r²SCAN+rVV10 predicts that barium palladium oxide (Ba₃PdO) (Pnma, orthorhombic) has a mass density of 6.05 g/cm3, a signed distance to the hull of all other phases (positive above) of 30 meV/atom, a cohesive energy (E_coh) of 4.15 eV per atom and an electronic DOS g(EF) of 0.53 per eV per atom.
r²SCAN+rVV10 predicts that sodium thallium scandium fluoride (NaTl₂ScF₆) (Fm-3m, cubic) has a mass density of 6.37 g/cm3, a signed distance to the hull of all other phases (positive above) of -42 meV/atom and a cohesive energy (E_coh) of 4.68 eV per atom.
DFT (r2SCAN) gives Rb2PtF6 (P-3m1) a mass density of 5.45 g/cm3, a signed distance to the hull of all other phases (positive above) of -73 meV/atom and a cohesive energy (E_coh) of 3.77 eV per atom.
DFT (r2SCAN) predicts that yttrium tantalum carbide (YTaC₂) (R-3m, rhombohedral) has a mass density of 9.28 g/cm3, a signed distance to the hull of all other phases (positive above) of -13 meV/atom, a cohesive energy (E_coh) of 7.46 eV per atom and an electronic DOS g(EF) of 0.14 per eV per atom.
DFT (r2SCAN) gives zirconium platinum gold oxide (Zr₈Pt₈Au₈O) (Pm, monoclinic) (no spin) a mass density of 14.48 g/cm3, a cohesive energy (E_coh) of 5.79 eV per atom and an electronic DOS g(EF) of 0.331 per eV per atom.
DFT (r2SCAN) gives silver niobium sulfide (Ag₃NbS₄) (Pmn2₁, orthorhombic) a mass density of 4.83 g/cm3, a signed distance to the hull of all other phases (positive above) of 9 meV/atom and a cohesive energy (E_coh) of 3.91 eV per atom.
DFT (r2SCAN) gives TiOs2Ga2 (I4/mmm) a mass density of 13.24 g/cm3, a signed distance to the hull of all other phases (positive above) of 14 meV/atom and a cohesive energy (E_coh) of 5.79 eV per atom.
r²SCAN+rVV10 predicts that LiPO₃ (Cc, monoclinic) has a mass density of 2.11 g/cm3 and a cohesive energy (E_coh) of 5.20 eV per atom. In experiments on LiPO3 (monoclinic, P2/c), the density is 2.461 g/cm³.
r²SCAN+rVV10 predicts that B2 BeTi has a mass density of 3.78 g/cm3, a signed distance to the hull of all other phases (positive above) of 26 meV/atom, a cohesive energy (E_coh) of 4.56 eV per atom and an electronic DOS g(EF) of 0.24 per eV per atom.
r²SCAN+rVV10 gives palladium platinum rhodium telluride (Pd₂Pt₅Rh₂Te₈) (Cm, monoclinic) a mass density of 10.64 g/cm3, a signed distance to the hull of all other phases (positive above) of 63 meV/atom, a cohesive energy (E_coh) of 4.50 eV per atom and an electronic DOS g(EF) of 0.50 per eV per atom.
DFT-PBE predicts that intermetallic Li₂MgPt (Fm-3m, cubic) has a mass density of 6.56 g/cm3, a signed distance to the hull of all other phases (positive above) of 64 meV/atom, a cohesive energy (E_coh) of 3.03 eV per atom and an electronic DOS g(EF) of 0.33 per eV per atom.
DFT (r2SCAN) predicts that AlCaSiN₃ (Cc, monoclinic) has a mass density of 3.25 g/cm3, a signed distance to the hull of all other phases (positive above) of -27 meV/atom and a cohesive energy (E_coh) of 5.65 eV per atom. In experiments on AlCaSiN3 (Cmc21), the density is 3.26 g/cm³ (Eu2+-activated phosphor).
r²SCAN+rVV10 gives AlScCO (P6₃mc, hexagonal) a mass density of 3.60 g/cm3 and a cohesive energy (E_coh) of 6.59 eV per atom.
DFT (r2SCAN) predicts that Ir₂KB₂H (I4mm, tetragonal) has a mass density of 8.28 g/cm3, a cohesive energy (E_coh) of 5.35 eV per atom and an electronic DOS g(EF) of 0.09 per eV per atom.
DFT (r2SCAN) gives barium platinum oxide (Ba₂PtO) (P6₃/mmc, hexagonal) a mass density of 7.68 g/cm3, a signed distance to the hull of all other phases (positive above) of 163 meV/atom and a cohesive energy (E_coh) of 4.81 eV per atom.
DFT (r2SCAN) predicts that double perovskite WCa₃O₆ has a mass density of 5.17 g/cm3, a signed distance to the hull of all other phases (positive above) of 8 meV/atom and a cohesive energy (E_coh) of 6.19 eV per atom.